When neutral antisite Zr on the Ba sublattice (14-fold site) in Ba$_{2}$ZrTiN$_{4}$ in #99 (simulation box of 32 atoms) is calculated with PBEsol, the mean outward shift of the defect site's first shell of neighbours is -0.190 Å and the largest shift of a host atom is 0.518 Å. We ran r2SCAN on a neutral missing C atom in CsCuC$_{2}$ in #131 (simulation box of 32 atoms) and found that its mean outward shift of the defect site's first shell of neighbours is -0.597 Å and its largest shift of a host atom is 0.597 Å. When a neutral Al vacancy in BaAlBO3F2 in P63/m (48-atom cell) is calculated with r2SCAN, the mean outward shift of the defect site's first shell of neighbours is 0.240 Å and the largest shift of a host atom is 0.246 Å. We ran r2SCAN on a neutral missing Si atom (next to 2 Hf, 4 Pt and 2 Si) in HfMoPt$_{4}$Si$_{6}$ in #6 (simulation box of 24 atoms) and found that its mean outward shift of the defect site's first shell of neighbours is 0.058 Å and its largest shift of a host atom is 0.337 Å. When a neutral Ga vacancy in RaGaAs in P3m1 (27-atom cell) is calculated with r2SCAN, the mean outward shift of the defect site's first shell of neighbours is 0.187 Å and the largest shift of a host atom is 0.282 Å. We ran r2SCAN+D3(BJ) on a neutral missing Te atom (site 3 of 3) in In$_{5}$Ga$_{3}$Te$_{3}$Se$_{5}$ in #1 (simulation box of 32 atoms) and found that its mean outward shift of the defect site's first shell of neighbours is -0.149 Å and its largest shift of a host atom is 0.599 Å. We ran r2SCAN on a neutral missing Sr atom in Sr$_{3}$InO in #221 (simulation box of 40 atoms) and found that its mean outward shift of the defect site's first shell of neighbours is 0.173 Å and its largest shift of a host atom is 0.190 Å. We ran r2SCAN on a neutral missing Ca atom (next to 2 Au and 14 Zn) in Ca$_{3}$Au$_{2}$Zn$_{9}$ in #12 (simulation box of 28 atoms) and found that its mean outward shift of the defect site's first shell of neighbours is -0.053 Å and its largest shift of a host atom is 0.157 Å. When a neutral missing vanadium atom in Mg$_{2}$VO$_{3}$ in #71 (simulation box of 48 atoms) is calculated with r2SCAN, the mean outward shift of the defect site's first shell of neighbours is 0.109 Å and the largest shift of a host atom is 0.168 Å. When a neutral missing Sb atom (8-fold site) in RbMg$_{4}$Sb$_{3}$ in #123 (simulation box of 32 atoms) is calculated with PBEsol, the mean outward shift of the defect site's first shell of neighbours is -0.148 Å and the largest shift of a host atom is 0.163 Å. We ran r2SCAN on a neutral missing Ti atom in TiMo$_{5}$PtAl in #25 (simulation box of 32 atoms) and found that its mean outward shift of the defect site's first shell of neighbours is -0.028 Å and its largest shift of a host atom is 0.173 Å. We ran r2SCAN on neutral antisite Rh on the Al sublattice (next to 10 Al and 1 Ru) in RuRhAl$_{12}$ in #38 (simulation box of 28 atoms) and found that its mean outward shift of the defect site's first shell of neighbours is -0.093 Å and its largest shift of a host atom is 0.297 Å. We ran r2SCAN on a neutral missing Se atom in KCrSeTe in #160 (simulation box of 28 atoms) and found that its mean outward shift of the defect site's first shell of neighbours is 0.218 Å and its largest shift of a host atom is 0.222 Å. When neutral antisite Y on the Ag sublattice in Sr$_{2}$YAgSe$_{4}$ in #10 (simulation box of 32 atoms) is calculated with r2SCAN, the mean outward shift of the defect site's first shell of neighbours is -0.067 Å and the largest shift of a host atom is 0.134 Å. When a neutral N vacancy (site 2 of 6) in InGa2Al5N8 in Pmm2 (32-atom cell) is calculated with r2SCAN, the mean outward shift of the defect site's first shell of neighbours is 0.006 Å and the largest shift of a host atom is 0.268 Å. We ran r2SCAN on a neutral Au vacancy (5-fold site) in Y2Au3AgGa4 in P-4m2 (30-atom cell) and found that its mean outward shift of the defect site's first shell of neighbours is -0.340 Å and its largest shift of a host atom is 0.360 Å.